First-principles data

We ran PBE+U on cubic Ni₂CsF₆ (space group Fd-3m) and found that its average volume per atom is 15.2 Å3/atom.
When Co2GaSn (space group P4/mmm) (at 9 GPa) is calculated with DFT-LDA, the calculated E_g is 0.00 eV.